PET-OMat-S (machine-learned potential) predicts that BiSb3Te6 [C2/m] (C2/m order with 47% unlike pairs) has a formation energy from the elements of 0.0 eV/atom. DFT-HSE06 predicts that Al₆Ag₂NiRu [Amm2] (remark: doubtful: it includes the strain energy of another functional's geometry) has a formation energy from the elements of -0.3 eV/atom. TM gives AlCu₂Ti₃ [P4/mmm] (remark: doubtful: it includes the strain energy of another functional's geometry) a formation energy from the elements of -0.2 eV/atom. PET-OMat-S (machine-learned potential) gives PdSn₆Se₂ [P6̄2m] a formation energy from the elements of -0.1 eV/atom. DFT-PBEsol predicts that AlPd₃ [Cmmm] has a formation energy from the elements of -0.6 eV/atom. RPA@r²SCAN gives Sr2LiAuO4 [P4/mmm] a formation energy from the elements of -2.1 eV/atom. DFT (LDA) gives AlCuFe₂C [P4/mmm] a formation energy from the elements of -0.1 eV/atom. DFT-PBEsol predicts that Mg₂PdIr₂MnTi₂ [P4̄m2] has a formation energy from the elements of -0.5 eV/atom. rSCAN predicts that MnFe [P-3m1] (remark: doubtful: it includes the strain energy of another functional's geometry) has a formation energy from the elements of 0.6 eV/atom. WC gives NbTiHfN₃ [P3m1] (remark: doubtful: it includes the strain energy of another functional's geometry) a formation energy from the elements of -1.9 eV/atom. DFT-PBEsol gives Cd₂SrF₆ [C2/m] a formation energy from the elements of -2.7 eV/atom. DFT (LDA) predicts that Zr2HgAl [P4/mmm] has a formation energy from the elements of -0.4 eV/atom. MS-PBEl gives PtC₂O₄ [P2₁/c] (remark: doubtful: it includes the strain energy of another functional's geometry) a formation energy from the elements of -0.7 eV/atom. PET-OMat-S (machine-learned potential) predicts that PdNiPt₂Zr₄ [P1] (P1 order with 67% unlike pairs) has a formation energy from the elements of -0.8 eV/atom. PET-OMat-S (machine-learned potential) gives In₂CuAu₂Co [P3m1] a formation energy from the elements of 0.1 eV/atom. AM05 predicts that Ga₂In₃BSb₆ [P3m1] (remark: doubtful: it includes the strain energy of another functional's geometry) has a formation energy from the elements of 0.1 eV/atom.